Calculated properties

formula  symmetry  functional  result
TaO₂Br  Cmcm, orthorhombic  r2SCAN+rVV10  hole density-of-states effective mass 3.9 m_e; NV (300 K) 1.9e+20 per cm³; E(VB) − E(VB−1) 0.05 eV
GaHTe  Cm, monoclinic  r2SCAN+rVV10  hole density-of-states effective mass 3.1 m_e; NV (300 K) 1.4e+20 per cm³; E(VB) − E(VB−1) 0.27 eV
ordered Sn₀.₂₅Ge₀.₇₅Se  Pm, monoclinic  r2SCAN+rVV10  hole density-of-states effective mass 1.0 m_e; NV (300 K) 2.7e+19 per cm³; E(VB) − E(VB−1) 0.30 eV
VTi₂Cl₆  C2/m, monoclinic  r2SCAN+U+rVV10  hole density-of-states effective mass 14 m_e; NV (300 K) 1.3e+21 per cm³; separation of the two highest valence bands in the VBM spin channel 0.00 eV
CrBr₂  C2/m, monoclinic  r2SCAN+U+rVV10  hole density-of-states effective mass 10 m_e; NV (300 K) 8e+20 per cm³; separation of the two highest valence bands in the VBM spin channel 0.00 eV
C14H9Cu2N5S2  P21  r2SCAN+rVV10  hole density-of-states effective mass 3.6 m_e; NV (300 K) 1.7e+20 per cm³; E(VB) − E(VB−1) 0.00 eV
C₄H₆ClN₃Zn  P2₁/c, monoclinic  r2SCAN+rVV10  hole density-of-states effective mass 10 m_e; NV (300 K) 8.4e+20 per cm³; E(VB) − E(VB−1) 0.00 eV
Sm(NH₂SO₃)₃·H₂O  P1̄, triclinic  r2SCAN+rVV10  hole density-of-states effective mass 17 m_e; NV (300 K) 1.8e+21 per cm³; E(VB) − E(VB−1) 0.00 eV
C₈H₈Ag₂N₄O₅S  P1̄, triclinic  r2SCAN+rVV10  hole density-of-states effective mass 13 m_e; NV (300 K) 1.1e+21 per cm³; E(VB) − E(VB−1) 0.08 eV
CrTlS₂  P2₁/m, monoclinic  DFT-r2SCAN  hole density-of-states effective mass 2.2 m_e; NV (300 K) 8.3e+19 per cm³; separation of the two highest valence bands in the VBM spin channel 0.19 eV
GaSeI  Pca21  r2SCAN+rVV10  hole density-of-states effective mass 2.0 m_e; NV (300 K) 6.9e+19 per cm³; E(VB) − E(VB−1) 0.02 eV
alpha-Bi₂O₅Se  -  r2SCAN+rVV10  hole density-of-states effective mass 3.5 m_e; NV (300 K) 1.6e+20 per cm³; E(VB) − E(VB−1) 0.09 eV